Calculated properties

formula; symmetry; system; lab value; theory; remark; result
SrPbTi6O14; Pm; -; -; DFT (r2SCAN); -; "mean distance from Pb to its 5 nearest neighbours 2.484 Å; mean distance from Sr to its 5 nearest neighbours 2.534 Å"
monoclinic MgO4W; -; Cd(W) center, 1 out of 4; -; DFT (r2SCAN); -; substitution energy 12.34 eV
NTiV2(100) slab; No. 129; thickness t = 4.5 Å; -; PBEsol+DMFT; -; calculated band gap 0.00 eV
Sn; No. 63; -; "Sn (I41/amd): transverse speed of sound = 1670 m/s (298 K, rolled); Sn (phase not stated): Debye temperature = 199 K (calorimetric, low-temperature limit)"; DFT-PBEsol; -; "transverse speed of sound in a polycrystal 1.843 km/s; elastic Debye temperature 182.6 K"
sellaite (F2Mg); -; (110) surface, thickness t = 16.4 Å; bulk F2Mg (P42/mnm): optical gap = 11.8 eV (single crystal, approximate one-photon absorption edge); HISS; -; calculated smallest direct gap 9.453 eV
Ag2I4Mg; No. 121; -; -; DFT-PBEsol; -; energy of formation -0.71 eV per atom
AgBaSe3Y(110) slab; No. 63; thickness t = 12.1 Å; -; DFT (LDA); -; calculated band gap 1.54 eV
AlNi7(100) slab; No. 139; thickness t = 7.0 Å; -; DFT-PBEsol; -; net moment 0.39 μB per atom
GaAl3PAs3; Pmm2; In substituting for Ga, 1 in 4; -; r²SCAN+D3(BJ)-ATM; -; substitution energy 0.23 eV
MoSi; No. 129; neutral V(Si) center, 32-atom supercell, Mo-rich conditions; -; PET-MAD-S 1.6 (machine-learned potential); -; defect formation energy 1.87 eV
ordered Na0.75Li0.25TiIrSn; No. 215; -; -; MACE-MPA-0 (machine-learned potential); -; volume 16.6 Å³ per atom
As4CaP2Sr5; No. 38; -; -; DFT-PBEsol; -; energy of mixing from Ca3As2P and Sr3As2P in the P-62m structure 5.886 meV/atom
NaCoF3; Cmcm; (110) surface, 8.5 Å film; -; DFT (r2SCAN); -; surface energy 0.74 J/m²
Nb4Te7S; P3m1; -; -; DFT (LDA); doubtful: it includes the strain energy of another functional's geometry; energy of mixing from NbTe2 and NbS2 in the P-3m1 structure -2.056 meV/atom
MgNiSi; No. 139; Ge(Si) center, 1 out of 10; -; DFT-PBEsol; -; substitution energy 0.16 eV
Si8Ge5Sn3; P1; neutral Si vacancy (site 6 of 8), 32-atom cell, from the pure elements; -; hybrid DFT (HSE06); doubtful: it includes the strain energy of another functional's geometry; defect formation energy 1.45 eV
CGaNb2 MAX phase; -; -; -; hybrid DFT (HSE06); -; density of states within about 0.4 eV of the Fermi level 0.322 states/eV per atom
Er3GaO; Pm-3m; -; -; DFT (r2SCAN); -; "spin polarisation near the Fermi level -67.79 %; largest spin moment on one atom 2.627 μB"
BaAgIn6; P4/mmm; Pd substituting for Ag, 1 in 4; -; HISS; -; density of states within about 0.4 eV of the Fermi level 0.287 states/eV per atom
N3NbTiZr(010) slab; No. 15; thickness t = 4.7 Å; -; HSE12s; doubtful: it includes the strain energy of another functional's geometry; surface energy 2.67 J/m²
ordered CsK0.5Rb0.5Te2Se; No. 8; -; -; PET-OMAD-S (machine-learned potential); doubtful: it relaxed to a cell whose proportions differ from the given one's by over 8%; energy of formation -0.71 eV per atom
As4Rh6Sc; No. 187; neutral V(As) center (9-fold site), 33-atom cell, chemical potentials of the pure elements; -; SCAN; doubtful: it includes the strain energy of another functional's geometry; defect formation energy 2.98 eV
Mg3CdZn2O6; C222; neutral Mg interstitial, 24-atom cell; -; DFT (r2SCAN); -; largest shift of a host atom 1.339 Å
AsBiSe3; No. 160; ultrathin sheet, number of layers: 3; -; hybrid DFT (HSE06); -; calculated smallest direct gap 0.863 eV